Calculated properties

Within DFT-r2SCAN, MnPd12Au3 [P4/mmm] (remark: doubtful) is found to have a spin polarisation near the Fermi level of -12.17 %. DyPdBi [F-43m] was studied in DFT-PBEsol, where its spin polarisation near the Fermi level equals -88.99 %. Within DFT-PBEsol, V_Co⁰ in TiCoPtGa [R3m] (32-atom host supercell) is found to have a spin polarisation near the Fermi level of 9.21 %, a net spin moment of the cell of 1.042 μB and a largest spin moment on one atom of 1.320 μB. Within DFT-PBEsol, Fe substituting for Pd (site 3 of 4) in Pd9NiIn2 [P4/mmm] (1 in 18) (remark: doubtful) is found to have a spin polarisation near the Fermi level of -22.68 % and a net spin moment of the cell of 5.208 μB.